Calculated properties

With r²SCAN, we obtain for heavily sodium-doped ZnTe (F-43m, 1.1×10²¹ dopant atoms/cm³ on 6.25% of the zinc sites) (periodic array of neutral dopants, at the undoped r2SCAN+rVV10 lattice) (remark: the same calculation in HSE06 missed its lab check) a SOC-induced change in optical effective mass (undoped host, rigid bands, same hole concentration) of 21 %.

Calculations on an O atom (of a hydroxyl; neighbours Zn at 2.04 Å (which has 4 O), Zn at 2.13 Å (4 O), Zn at 2.17 Å (5 O); H at 0.975 Å; 0.97 Å from the defect) at interstitial H (charge +1; as a hydroxyl; nearest metals Zn at 2.4 Å, Zn at 2.4 Å, Zn at 2.5 Å, Zn at 2.8 Å and Zn at 2.8 Å) in amorphous indium zinc oxide with an atomic In:Zn ratio of 1:5 with HSE06 on r2SCAN geometries (remark: such values missed their lab check; a learned potential made the glass) yield a C_Q(¹⁷O) of -5.71 MHz and an electric field gradient asymmetry parameter of 0.37.

Calculations on the band of the antisymmetric Sn-C stretch of CH3 bonded to Sn (one mode per cell) at the reacting site after the step O-SnMe3* + H2O → O-SnMe2(OH)* + CH4 (earlier: SnMe4 binds at O-H and loses Me as CH4) on a-InGaZnO4 terminated by OH at an areal density of 6.9 nm⁻² (1.2 nm² cell) with r2SCAN+rVV10 (remark: not checked against measurements; one small patch, and a learned potential made the glass; the product may have lower forms) yield an infrared band strength per cell for out-of-plane polarisation of 1.6 km/mol.

Calculations on the reaction Al(N(CH3)2)3I* → Al(N(CH3)2)2I* + N(CH3)2* on Al/Cu-terminated θ-CuAl2(101) with rev-vdW-DF2 (remark: this method puts whole depositions too far uphill) yield a reaction energy E_rxn, non-interacting separate adsorbates of -0.64 eV.

Calculations on Si3Ge (P-4m2) doped with arsenic to 1.9×10²⁰ cm⁻³ (0.521% of the silicon sites) (ordered alloy, periodic array of neutral dopants, site beside 2 Si and 2 Ge, at the undoped r2SCAN lattice, site symmetry mm2, no spin-orbit coupling) with r²SCAN (remark: not checked against measurements; another form is close in energy, and other methods may prefer it) yield an energy of the conduction-band valley on the Γ→Z line at 0.33 of its length relative to the CB minimum, undoped host of 0.189 eV and a Δ energy of the conduction valley 0.33 of the way from Γ to Z above the CBM, doped vs. undoped of -0.005 eV.

Calculations on Hf on the In site next to Mg on the In site in bixbyite indium(III) oxide (in its lowest form at each charge) with DD-r2SCAN (remark: the supercell may bias an open shell's anisotropy; not checked against measurements) yield a minimum eigenvalue of the elastic dipole tensor P(q = +1), electron chemical potential at the VBM (positive for a defect that expands the host) of -5.9 eV, an elastic dipole tensor, middle principal component, q = +1, E_F at VBM, positive if the defect expands the lattice of -5.2 eV and a P_1 in the +1 charge state for E_F = E_v (elastic dipole principal values ordered P_1 ≥ P_2 ≥ P_3, positive for dilatation of the crystal) of -2.4 eV.

With harmonic transition-state theory on rev-vdW-DF2, we obtain for AlCl3(ads) → AlCl2(ads) + Cl(ads) on Al-terminated NiAl(100) (remark: this method missed its lab check on barriers) a log10 of the forward rate constant in s⁻¹ at 200 °C of 10.3, a log10 of the forward rate constant in s⁻¹ at 300 °C of 10.8, a log10 of the forward rate constant in s⁻¹ at 400 °C of 11.1, a log10 of the reverse rate constant in s⁻¹ at 300 °C, per site at unit coverages of 10.3 and a log10 of the reactive sticking probability at 300 °C of 0.0.

With rev-vdW-DF2 with HSE06 band edges, we obtain for Re on the Ta site in ferroelectric lithium tantalate (R3c, rhombohedral) (with the pure elements as reservoirs) (remark: not checked against measurements) a defect formation energy with E_F halfway between the VBM and CBM of 4.59 eV and an equilibrium charge state for a mid-gap Fermi level of 2 e.

Calculations on the reaction RuO(cymene)* → Ru(cymene)* + O* on Ru(10-11) (cymene: p-cymene) with RPBE//rev-vdW-DF2 (remark: an adsorbate's ring lies on the surface, and has nearly left its metal) yield a reaction barrier measured from the adsorbed reactant of 0.35 eV.

Calculations on the reaction Ir(MeCp)(cod)* → Ir(cyclo[C(CH2)CHCHCHCH])(cod)* + H* on Ir(111) precovered with 5.0 O per nm² (1.61 nm² cell, cod: 1,5-cyclooctadiene) with RPBE//rev-vdW-DF2 (remark: the reactant is unbound in this method, so this means little) yield a reaction barrier measured from the adsorbed reactant of 0.96 eV.

With RPBE//rev-vdW-DF2, we obtain for the bond-breaking step Rh(CH2CHCH2)3* → Rh(CH2CHCH2)2(CH2CHCH)* + hydrogen adatom on rhodium (111) with a preadsorbed CO density of 7.6 nm⁻² (1.57 nm² cell) (remark: any barrier to entering the layer is left out) an E_TS − E(gas-phase reactant) of 0.92 eV.

With r2SCAN with semicore states, we obtain for an O atom (bonded to 2 In and 2 Zn at 1.89 to 2.43 Å) in amorphous indium zinc oxide with an atomic In:Zn ratio of 1:3 (defect-free, quenched sample 7) (remark: such values missed their lab check; a learned potential made the glass) a C_Q(¹⁷O) of 3.48 MHz.